Computed values

Compound & Symmetry & Method & Shear modulus (Hill average) [GPa] & Young's modulus (Hill average) [GPa] & Poisson's ratio (Hill average) & Longitudinal speed of sound in a polycrystal [km/s] & Transverse speed of sound in a polycrystal [km/s] & Elastic Debye temperature [K] \\
\hline
Sc2GaAlN4 & Cm & PET-OMat-S (machine-learned potential) & 121.3 & 302.4 & 0.246 & 8.632 & 5.010 & 757.8 \\